{"compound": "Ba2SrReO6", "space_group": "C2/m", "method": "r2SCAN", "calculated band-gap energy [eV]": 0.00}
{"compound": "orthorhombic Cu3Pt", "space_group": "Fmmm", "method": "PBEsol+SOC", "calculated band-gap energy [eV]": 0.00, "measured": "Cu3Pt (disordered fcc (A1), Fm-3m): band gap 0 eV (metallic, no gap)"}
{"compound": "CaZnSbH", "space_group": "R3m", "system": "(11-20) surface, 4.3 Å film", "method": "mBEEF", "calculated band-gap energy [eV]": 2.02}
{"compound": "(001)-oriented tetragonal Cd4HgO5 surface", "space_group": "I4/m", "system": "4.7 Å film", "method": "HSE06", "remark": "doubtful", "calculated band-gap energy [eV]": 0.69}
{"compound": "NiSc", "system": "film with its surfaces parallel to the (110) planes, about 9 Å thick", "method": "PBEsol", "calculated band-gap energy [eV]": 0.00}
{"compound": "(010)-oriented orthorhombic Al4HfNi2Y surface", "space_group": "Amm2", "system": "4.1 Å film", "method": "HSE06", "calculated band-gap energy [eV]": 0.00}
{"compound": "Mg4As7P", "space_group": "P1", "method": "PBEsol", "calculated band-gap energy [eV]": 1.05}
{"compound": "(10-11)-oriented rhombohedral CrTa12 surface", "space_group": "R-3m", "system": "13.8 Å film", "method": "HSE06", "calculated band-gap energy [eV]": 0.00}
{"compound": "Ga5P4Sb", "space_group": "Cm", "system": "(010) surface, 7.9 Å film", "method": "r2SCAN", "calculated band-gap energy [eV]": 1.33}
{"compound": "ScSeZr", "system": "film with its surfaces parallel to the (101) planes, about 10 Å thick (on the ordered crystal's own axes), with Ge for the outermost Sc", "method": "r2SCAN", "calculated band-gap energy [eV]": 0.00}
{"compound": "(10-11)-oriented rhombohedral Al3Ga2 surface", "space_group": "R-3m", "system": "10.0 Å film", "method": "HISS", "calculated band-gap energy [eV]": 0.00}
{"compound": "(10-10)-oriented hexagonal PtSnY surface", "space_group": "P-62m", "system": "19.3 Å film", "method": "HSE06", "calculated band-gap energy [eV]": 0.00}
{"compound": "(10-10)-oriented trigonal Cu4Pd7Ti surface", "space_group": "P-3m1", "system": "7.4 Å film", "method": "HSE06", "calculated band-gap energy [eV]": 0.00}
{"compound": "(100)-oriented monoclinic GaIn3N6Sc2 surface", "space_group": "C2/m", "system": "14.4 Å film", "method": "r²SCAN+SOC", "calculated band-gap energy [eV]": 0.00}
{"compound": "hexagonal GaInMg6Zn", "space_group": "P-62c", "method": "HSE06", "calculated band-gap energy [eV]": 0.00}
{"compound": "Hf2ZrN", "space_group": "Cmmm", "system": "(100) surface, 9.6 Å film", "method": "HSE06", "calculated band-gap energy [eV]": 0.00}
{"compound": "monoclinic AgGaP2Se6", "space_group": "C2", "method": "HSE06+D3", "calculated band-gap energy [eV]": 1.48, "measured": "AgGaP2Se6 (β, trigonal): band gap 1.91 eV"}
{"compound": "orthorhombic CdCu3Mg2Y3", "space_group": "Amm2", "method": "HSE06", "calculated band-gap energy [eV]": 0.00}
{"compound": "MnAl", "space_group": "P4/mmm", "system": "(101) surface, 12.8 Å film", "method": "HSE06", "calculated band-gap energy [eV]": 0.00}
{"compound": "imiterite Ag2HgS2", "method": "HSEsol", "calculated band-gap energy [eV]": 1.39}
{"compound": "(110)-oriented monoclinic O3SrTc surface", "space_group": "C2/m", "system": "10.4 Å film", "method": "HISS", "calculated band-gap energy [eV]": 2.17}
{"compound": "(10-10)-oriented rhombohedral BiMg5 surface", "space_group": "R32", "system": "9.6 Å film", "method": "HSE03", "calculated band-gap energy [eV]": 0.00}
{"compound": "orthorhombic NiPtSi2", "space_group": "Pmn2_1", "method": "OFR2", "calculated band-gap energy [eV]": 0.00}
{"compound": "Ti2MoCo", "space_group": "P4/mmm", "method": "LDA (VWN)", "calculated band-gap energy [eV]": 0.00}